Within r2SCAN+rVV10, rhombohedral Ga$_{2}$Ge$_{2}$KN$_{2}$Th$_{2}$ (R$\bar{3}$m, no. 166) is found to have a net magnetization of 0.0 μ_B/atom.
Within DFT (r2SCAN), hexagonal C$_{2}$Ga$_{2}$Ta$_{3}$ (P6$_{3}$/mmc, no. 194) is found to have a net magnetization of 0.0 μ_B/atom.
tetragonal Ag$_{8}$Ca$_{3}$O$_{48}$PbV$_{16}$ (P422, no. 89) was studied in r2SCANh, where its net magnetization equals 0.0 μ_B/atom.
Within DFT (r2SCAN), half-Heusler PtSbSc is found to have a net magnetization of 0.0 μ_B/atom.
Nb5Pd5Te2 (P-4m2) was studied in DFT (r2SCAN), where its net magnetization equals 0.0 μ_B/atom.
hexagonal Ca$_{2}$CdHg$_{3}$O$_{6}$ (P6$_{3}$/mcm, no. 193) was studied in DFT (r2SCAN), where its net magnetization equals 0.0 μ_B/atom.
Ti3W(PO4)6 (R3) was studied in r2SCAN+U+rVV10, where its net magnetization equals 0.0 μ_B/atom.
rhombohedral Cu$_{4}$P$_{2}$Rb (R$\bar{3}$m, no. 166) was studied in DFT (r2SCAN), where its net magnetization equals 0.0 μ_B/atom.
Nb2MoGe2 (P4/mbm) was studied in DFT (r2SCAN), where its net magnetization equals 0.0 μ_B/atom.
CaTaN2 (R-3m) was studied in r2SCAN+rVV10, where its net magnetization equals 0.0 μ_B/atom.
rhombohedral Al$_{2}$LiO$_{6}$Ta (R3, no. 146) was studied in DFT (r2SCAN), where its net magnetization equals 0.0 μ_B/atom.
Within DFT (r2SCAN), monoclinic Nb$_{3}$Sc$_{2}$Si$_{4}$ (P2$_{1}$/c, no. 14) is found to have a net magnetization of 0.0 μ_B/atom.
tetragonal Ge$_{11}$Si$_{6}$ (I$\bar{4}$, no. 82) was studied in hybrid DFT (HSE06), where its net magnetization equals 0.0 μ_B/atom.
Within PBE0, Ca18Mg5PtO24 (P1) is found to have a net magnetization of 0.0 μ_B/atom.
Within DFT (r2SCAN), orthorhombic Bi$_{2}$O$_{6}$Te (Cmce, no. 64) is found to have a net magnetization of 0.0 μ_B/atom.
Within SCAN, monoclinic AlNb$_{4}$O$_{14}$SiSr$_{3}$Y (P2$_{1}$, no. 4) is found to have a net magnetization of 0.0 μ_B/atom.
orthorhombic B$_{3}$InNb$_{2}$ (Cmmm, no. 65) was studied in DFT (r2SCAN), where its net magnetization equals 0.0 μ_B/atom.
rhombohedral Ca$_{2}$GaIr$_{3}$ (R$\bar{3}$m, no. 166) was studied in DFT (r2SCAN), where its net magnetization equals 0.0 μ_B/atom.
Within DFT-PBEsol, tetragonal S$_{4}$SiTh (I$\bar{4}$2d, no. 122) is found to have a net magnetization of 0.0 μ_B/atom.
tetragonal Hf$_{3}$Os$_{2}$Pd$_{2}$ (I4/mmm, no. 139) was studied in DFT-PBEsol, where its net magnetization equals 0.0 μ_B/atom.
Within HSEsol, Cd16PbGe15As32 (P-4) is found to have a net magnetization of 0.0 μ_B/atom.
Ni11O12 (C2) was studied in r2SCAN+U, where its net magnetization equals 0.2 μ_B/atom.
Within r2SCAN+rVV10, orthorhombic B$_{3}$O$_{8}$Tc (Pna2$_{1}$, no. 33) is found to have a net magnetization of 0.0 μ_B/atom.
Sc6Rh8Pb3 (P-3m1) was studied in DFT (r2SCAN), where its net magnetization equals 0.0 μ_B/atom.